Simulation summary

compound, symmetry, case, method, remark, result, measured
calcium magnesium silicide (CaMgSi), "P4/nmm, #129", -, PBEsol, -, elastic constant C33 92.92 GPa; elastic constant C44 37.33 GPa; Poisson's ratio (Hill average) 0.210; longitudinal speed of sound in a polycrystal 6.691 km/s; transverse speed of sound in a polycrystal 4.055 km/s; elastic Debye temperature 470.3 K, -
HgSnSe2, P4/mmm, -, PBEsol, without LO-TO splitting, highest zone-center phonon 132 cm-1, -
Mo₂TaVC₄, "R3̄m, #166", -, HSE06, -, volume 10.0 Å³/atom, -
GaAlNP, P-4m2, -, optB88-vdW, doubtful: it includes the strain energy of another functional's geometry, formation energy -0.66 eV/atom, -
Au₃In₂Sn, "R32, #155", -, r²SCAN+SOC, -, density of states within about 0.2 eV of the Fermi level 0.380 states/eV per atom, -
zinc-blende AlP, F-43m, -0.5% biaxial strain in the (110) plane, HSE06, -, calculated band gap 2.27 eV, "unstrained AlP (F-43m): band gap = 2.45 eV (300 K, indirect)"
Ta₆C₅, "C2/m, #12", -, HSE06, -, lowest optical phonon at the zone centre (negative if imaginary) 120.4 cm⁻¹, -
K₂HOCl, "P2₁/m, #11", under uniaxial strain of +1% in the [001] direction, r²SCAN, -, longest distance from Cl to its first shell of neighbours 3.644 Å; mean transverse strain -0.260 %, -
CoCuPd₈, "Cmmm, #65", external pressure of 6 GPa, GAM, -, density of states within about 0.2 eV of the Fermi level 1.479 states/eV per atom; spin polarisation near the Fermi level -65.01 %; largest spin moment on one atom 2.262 μB, -
Ga₄SnSb₂S, "I4̄2m, #121", same cell size and shape as Ga₄SnSb₂Se, r²SCAN0, -, calculated smallest direct gap 1.202 eV, -
Sc₃In₃Ga₂N₈, "P2/m, #10", +2.4% (010) biaxial strain, r²SCAN, without LO-TO splitting, highest zone-center phonon 619 cm-1, -
Mo₃WO₁₂, "P1, #1", +3% (001) biaxial strain, HISS+SOC, -, volume 13.5 Å³/atom, -
PdCu4In, Cmmm, -, r²SCAN, -, lattice constant a 4.206 Å; lattice constant b 7.284 Å; lattice constant c 5.352 Å; density 9.628 g/cm³; mean distance to the nearest neighbour 2.511 Å; mean distance from Pd to its 14 nearest neighbours 2.727 Å, -
C15 TaV₂, -, "under uniaxial strain of -3% in the [110] direction, other dimensions fixed", mBEEF, -, "density of states within about 0.2 eV of the Fermi level 1.313 states/eV per atom; energy relative to the unstrained cell 9.723 meV/atom; uniaxial stress, positive in tension -8.495 GPa", -
Rb₂SeCl₄IBr, "I4mm, #107", -, r²SCAN, -, volume 32.0 Å³/atom, -
K₂TaNbO₆, "Imm2, #44", "(010) biaxial strain, ε∥ = +2%, ε⊥ = 0", DD-r²SCANH+SOC, -, calculated smallest direct gap 4.481 eV, -
Be₂Zn₄S₂TeSe₃, "C2, #5", -, r²SCAN, -, lowest optical phonon at the zone centre (negative if imaginary) 65.27 cm⁻¹; mean electronic relative permittivity 6.149; long-wavelength refractive index (mean over directions) 2.480, -
BaCu₃O₄, "Cmmm, #65", under uniaxial strain of +4.5% in the [001] direction, PBEsol, doubtful; without LO-TO splitting, highest zone-center phonon 558 cm-1, -
In₃BNP₃, "Cm, #8", -, PBEsol, -, shear modulus (Hill average) 32.50 GPa; Young's modulus (Hill average) 85.76 GPa; highest zone-centre vibration of the computed cell 850.3 cm⁻¹; Poisson's ratio (Hill average) 0.320; longitudinal speed of sound in a polycrystal 4.946 km/s; transverse speed of sound in a polycrystal 2.547 km/s, -
PdCo₈, "I4/mmm, #139", +2% (001) biaxial strain, MEAM (force field), -, "energy relative to the unstrained cell 9.992 meV/atom; mean in-plane stress, positive in tension 6.578 GPa", -
V₃FeO₆, "R3, #146", -, HSE03, -, magnetic moment 1.10 μB/atom, -
La₂Rh₄ZnIn₅, "Cmmm, #65", -, PET-OMat-S (machine-learned potential), -, bulk modulus 92 GPa, -
RbKNaTaSe₄, "I4̄, #82", -, MACE-MPA-0 (machine-learned potential), -, formation energy -1.09 eV/atom, -
ScHfTaO6, P42nm, -, GW (G₀W₀@r²SCAN), -, calculated smallest direct gap 5.366 eV, -